Simulation summary

* Y5Au4Al(101) surface [P4/mmm], 7.0 Å thick: r2SCAN D(E) averaged from about 0.2 eV below to about 0.2 eV above E_F 0.588 states/eV per atom
* Ti3CrC4 [R-3m], neutral V_C defect (next to 3 Cr and 3 Ti), 32-atom supercell: HSE06 D(E) averaged from about 0.4 eV below to about 0.4 eV above E_F 0.184 states/eV per atom, spin polarization P close to the Fermi level 31.09 %, M_tot per cell 8.031 Bohr magnetons, highest spin moment of any atom 2.261 Bohr magnetons
* ScCoPdAl [F-43m], (110) surface, 4.3 Å film: PBEsol average distance from each atom to its closest neighbor 2.459 Å, geometric slab thickness excluding atomic radii 2.531 Å, smallest interatomic separation 2.395 Å
* PtSnNb2S8 [Pm], two-dimensional crystal, layer count 2: HSEsol E_vac − E_F 6.05 eV
* La8PdSn2, (001) film, about 13 Å thick (on the ordered crystal's own axes): HSE06 E_vac − E_F 3.05 eV
* H4Mn2P2SO9 [P1], far configuration: vdW-DF-cx (remark: not the ground state; doubtful: it includes the strain energy of another functional's geometry) pair interaction energy E_int (negative values indicate attraction) 0.662 eV
* SnPt2S6 [C2/m]: LDA conduction-band effective mass 0.57 mₑ
* RhIn2(110) surface [Fm-3m], 11.1 Å thick: PET-MAD-S 1.6 (machine-learned potential) E_surf 1.02 J m-2
* Fr4OCl2, (100) film, about 14 Å thick (on the ordered crystal's own axes), with Rb for the outermost Fr: HSE06 calculated band gap 1.35 eV
* SnSi5 [P1], Ga substituting for Si (site 8 of 10), 1 in 30: PBEsol substitution energy 0.24 eV
* HfTaSi2C4(11-20) surface [P3m1], 4.9 Å thick: rMS-RPBEl (remark: doubtful: it includes the strain energy of another functional's geometry) E_surf 1.81 J m-2
* CaFe4Al8 [C2/m], neutral V_Al defect (14-fold site), 26-atom supercell: r2SCAN D(E) averaged from about 0.4 eV below to about 0.4 eV above E_F 0.489 states/eV per atom, spin polarization P close to the Fermi level -35.76 %, M_tot per cell 14.91 Bohr magnetons, highest spin moment of any atom 2.086 Bohr magnetons